Computed values

Formula & Symmetry & Theory & Result \\
\hline
LaZrGe$_{3}$ & P6$_{3}$/mmc, #194 & r2SCAN & ω$_{p}$ 3.12 eV; RMS Fermi velocity 5.87 ×10⁵ m/s; figure of merit ρ$_{0λ}$ 31.4 ×10⁻¹⁶ Ω m²; minimum plasma frequency 3.10 eV; largest intraband plasma frequency 3.13 eV; resistivity–mean free path product along the best axis 29.9 ×10⁻¹⁶ Ω m² \\
InTi5S8 & C2/m & r2SCAN & ω$_{p}$ 1.49 eV; RMS Fermi velocity 2.07 ×10⁵ m/s; figure of merit ρ$_{0λ}$ 48.4 ×10⁻¹⁶ Ω m²; minimum plasma frequency 0.89 eV; largest intraband plasma frequency 1.97 eV; resistivity–mean free path product along the best axis 29.6 ×10⁻¹⁶ Ω m² \\
GaHf$_{5}$S$_{8}$ & C2/m, #12 & r2SCAN & ω$_{p}$ 2.28 eV; RMS Fermi velocity 2.77 ×10⁵ m/s; figure of merit ρ$_{0λ}$ 28.8 ×10⁻¹⁶ Ω m²; minimum plasma frequency 1.31 eV; largest intraband plasma frequency 3.35 eV; resistivity–mean free path product along the best axis 14.0 ×10⁻¹⁶ Ω m² \\
ScCoPdSn & F-43m, #216 & r2SCAN & ω$_{p}$ 3.04 eV; RMS Fermi velocity 3.94 ×10⁵ m/s; figure of merit ρ$_{0λ}$ 22.1 ×10⁻¹⁶ Ω m² \\